First-principles data

crystal & symmetry & case & method & remark & result \\
\hline
the reaction HCO* → CO* + H* on Ni/Si-terminated NiSi(111) & - & - & rev-vdW-DF2 & this method missed its lab check; a much lower path may exist & activation energy (E_a) relative to the adsorbed reactant state 1.47 eV \\
isolated Y⁰–Sb⁰ atom pair & - & μ < 0 if Sb is δ−, lowest-energy electronic solution found & scalar-relativistic r²SCAN & - & μ at 2.2 Å separation -5.27 D; μ at 2.4 Å separation -6.34 D \\
amorphous Al2O3 with 7.2 OH per nm² & - & reaction MoCl5 → MoCl4* + Cl* at a full inhibitor layer of (dimethylamino)dimethyl(octyl)silane (bound by SiMe2(nOct)(NMe2) + H* → SiC10H23* + C2H7N; 2.7 per nm²), less one molecule per cell,, 1.11 nm² cell & rev-vdW-DF2//r²SCAN+rVV10 & not checked against measurements; energies may be too low, as the slab itself rearranged; from a constrained structure, not a true saddle; one patch of a glass that a learned potential made; the slab has a lower form; the top may be a constrained point on the way into the layer & transition-state energy referenced to the reactants at infinite separation -0.47 eV; ΔE‡ shift of the TS level by the inhibitor (inhibited − uninhibited, best site on each) 0.95 eV \\
copper (111) substrate carrying an adsorbed layer of atomic zinc & - & periodic surface cell of 0.9 square nanometres & r²SCAN+rVV10//rev-vdW-DF2 & not checked against measurements & mean adsorption energy (per adsorbate, negative for favorable adsorption) at a surface density of 1.1 nm⁻² -1.52 eV; mean adsorption energy (per adsorbate, negative for favorable adsorption) at a surface density of 17.7 nm⁻² -2.09 eV \\
isolated K⁰–As⁰ atom pair & - & lowest potential curve found, separated-atom asymptote set to zero & scalar-relativistic PBE0 & not checked against measurements & interatomic potential at 0.5 Å 1185.5 eV; interatomic potential at 0.6 Å 650.8 eV; interatomic potential at 0.7 Å 392.3 eV; interatomic potential at 0.8 Å 253.9 eV; interatomic potential at 0.9 Å 168.7 eV; interatomic potential at 1 Å 112.4 eV \\
layered La-doped Pca2₁ ZrO2, La on 6.25% of cation sites filling adjacent cation planes ⊥ b in turn, with compensating vacancies on 1.56% of O sites & - & fully relaxed Zr30La2O63 supercell & DFT (r2SCAN) & - & mean static relative permittivity at constant strain 27.8; static relative permittivity ε_r along the long axis a at constant strain 23.3; b-axis static k value at fixed strain 29.3; ε_33^S (static, polar axis c) 30.8 \\
SiH3OH adsorbed on Si-terminated Mo3Si(110) & - & - & detailed balance with unit sticking on RPBE//rev-vdW-DF2 & the same calculation in rev-vdW-DF2 missed its lab check on binding energies & log10 k_des (s⁻¹) at 200 °C 7.8; log10 k_des (s⁻¹) at 300 °C 9.5; log10 k_des (s⁻¹) at 400 °C 10.7 \\
non-crystalline SiO2 with 4.1 surface OH groups per square nanometer & - & reaction O-H* + HfCl4 → O-HfCl3* + HCl at a full inhibitor layer of pivalic acid (bound by tBuCOOH + OH* → C5H9O2* + H2O; 2.8 per nm²), less one molecule per cell,, 1.45 nm² periodic slab model & HSE06-D3(BJ)//r²SCAN+rVV10 & not checked against measurements; one patch of a glass that a learned potential made; the slab has a lower form & transition-state energy referenced to the reactants at infinite separation -0.62 eV; activation barrier from the adsorbed state 0.67 eV; ΔE‡ shift of the TS level by the inhibitor (inhibited − uninhibited, best site on each) 0.11 eV; ΔE_rxn (separated reactants → adsorbed products) -1.02 eV; reaction energy from the separated reactants to the separated products -0.62 eV \\
a free-standing (101) film of 8 cation layers cut from polar orthorhombic (Pca21) Hf0.5Zr0.5O2 & - & polar axis c, Hf and Zr in alternate planes, with 4 H2O taken up on each face and 1 × (H⁺ taken off on the positive face and H⁺ added on the negative face) per 37 Å² cell & one-shot HSE06 on r²SCAN+rVV10 orbitals and geometries & not checked against measurements; some molecules are loosely bound and turn easily; sensitive to the arrangement of H & ionization energy shift with respect to the bare film (referenced to the bulk band edge, average of both faces) -1.04 eV \\
Ge-site-doped SiGe (F-43m) with 8.7×10²⁰ B atoms per cm³ (3.7% of that sublattice) & - & ordered alloy, neutral dopants in a periodic supercell, undoped r2SCAN lattice parameters, without SOC & LAK on r²SCAN geometries & not checked against measurements & VBM energy of the doped crystal relative to the pristine VBM, after alignment at the host cores 0.075 eV; Bloch character retained by the valence band edge 99 %; B contribution to the valence band maximum 1.8 %; CBM shift upon doping, with host-core alignment 0.049 eV; Bloch spectral weight of the CB edge 98 %; B character of the CBM 0.5 % \\
HF adsorbed on Al/Ni-terminated NiAl(110) & - & - & detailed balance with unit sticking on optB88-vdW//rev-vdW-DF2 & the same calculation in rev-vdW-DF2 missed its lab check on binding energies & log10 k_des (s⁻¹) at 200 °C 11.6; log10 k_des (s⁻¹) at 300 °C 11.9; log10 k_des (s⁻¹) at 400 °C 12.1 \\
the reaction CCHCH2CHCCH2CH2CHO* → CCHCH2CCCH2CH2CHO* + H* on Ru(0001) & - & - & optB88-vdW//rev-vdW-DF2 & the same calculation in rev-vdW-DF2 missed its lab check & activation energy (E_a) relative to the adsorbed reactant state 0.14 eV \\
otherwise hydrogen-covered silicon (001)-(2×1) surface & - & reaction Cl* + H* → HCl(g) (recombinative desorption) at neighbouring atoms of two dimers in one row (Si-Cl and C-H), 2.36 nm² simulation cell & HSE06-D3(BJ)//r²SCAN+rVV10 & not checked against measurements; other bonds change too; the surface rearranged as it relaxed & reaction energy ΔE_r to the isolated products 3.72 eV; reaction energy with products still adsorbed 3.41 eV; energy of desorption of the gaseous product 0.31 eV \\
CHC* → CH* + C* on O/Mo(110) (O precoverage = 6.2 nm⁻²) & - & periodic surface cell of 1.12 square nanometres & optB88-vdW//rev-vdW-DF2 & not checked against measurements; the layer rearranges into a higher form than its reference, and a lower one may exist & reaction energy with each species adsorbed separately -0.24 eV \\
ScIr3Si7 & R-3c & crystal structure from r2SCAN & r²SCAN + Boltzmann transport with a constant relaxation time & this method missed its lab check on Hall coefficients for a constant mean free path; its Fermi surface is small, so slight doping could change this greatly; the mean Hall coefficient's sign depends on the scattering that is assumed & normal Hall coefficient at 295 K (low field along a, negative for n-type conduction) 179 ×10⁻¹⁰ m³/C; normal Hall coefficient at 295 K in a weak magnetic field parallel to c (negative for n-type conduction) 39.6 ×10⁻¹⁰ m³/C; ordinary Hall coefficient R_0 in the weak-field limit at 295 K, averaged over directions (negative for electron-like carriers) 133 ×10⁻¹⁰ m³/C \\
SiI2CH3 adsorbed on Si-terminated PtSi(011) (axes b < a < c) & - & - & RPBE//rev-vdW-DF2 & the same calculation in rev-vdW-DF2 missed its lab check & ΔE_f [CH4(g)/SiH4(g)/HI(g)/H2(g) reference] -1.56 eV \\
a-InGaZnO4 (low density, 4.75 g/cc) & - & O atom (bonded to 1 In and 2 Ga at 1.83 to 2.14 Å), pristine, quenched model 4 & HSE06 on r²SCAN geometries & such values missed their lab check; a learned potential made the glass & ¹⁷O quadrupolar coupling constant C_Q 5.02 MHz \\
Y-doped wurtzite Al0.67Sc0.33N with Y on 16.7% of cation sites & - & σ = 0, single SQS configuration, Al24Sc16Y8N48 & r²SCAN+rVV10 & - & mean net Bader charge of Al 2.48 e; mean net Bader charge of Sc 1.88 e; mean net Bader charge of Y 1.97 e; mean net Bader charge of N -2.20 e \\
TiN(001)/m-HfO2(010)/TiN(001) stack with an interstitial H & - & N = 9.4×10¹³ cm⁻², inside the electrode at 3.1 Å from interface 1 & DFT (PBEsol) & one site in one model; only its sign was checked against measurements & ΔSBH for electrons (positive = increase in effective work function) 0.02 eV \\
H3O⁺-assisted Si–N scission of Si(OSiH3)2(OH)-NHSiH3 (SiON cluster model) by HF in water & - & associative reaction path, 1 M etchant as a preformed complex, 3 added explicit waters & LC-ωPBE-D3(BJ)/SMD//B3LYP-D4 & this method missed its lab check; the change with temperature is unreliable; ωB97M-V's Si-N barriers are far below those from measured etch rates & log₁₀(k_TST/s⁻¹) per bond (80 °C, [preassociated etchant] = 1 M) 6.5 \\
elementary step CH3N(CH2)CHCHN(CH3)CH3* → CH3N(CH2)CHCHN(CH2)CH3* + H* on the Ni-terminated (100) surface of δ-Ni2Si (axes b < a < c) & - & - & rev-vdW-DF2 & this method missed its lab check & activation energy (E_a) relative to the adsorbed reactant state 0.60 eV \\
amorphous carbon hydrogenated to 36 at.% H (model composition C96H54) & - & one Ar atom, bottleneck of a single cell, C27 ring, center 1.47 Å from nearest unperturbed host atom, min. contact Ar–H 2.23 Å & r²SCAN+rVV10 & not checked against measurements; the glass is a bond-switching model & permeation activation energy E_P (maximum along the most favorable pathway through the glass, measured from the free gas) 2.07 eV; diffusion barrier (highest point on the lowest-barrier path through the glass, relative to the lowest-energy site) 1.82 eV; zero-point energy correction to the permeation barrier 0.03 eV \\
amorphous Y2Si2O7 with one added Na atom & - & charge state +1, averaged over the lowest-energy site in each cell & DFT (r2SCAN) & this method missed its lab check; a learned potential made the glass & distance from Na to its nearest neighbor 2.28 Å \\
gaseous Ru(CO)4(thf)⁺ & - & doublet, cation of: tetracarbonyl(tetrahydrofuran)ruthenium & ωB97X-D3(BJ) & - & maximum bond angle θ(C-Ru-O) 169 degrees \\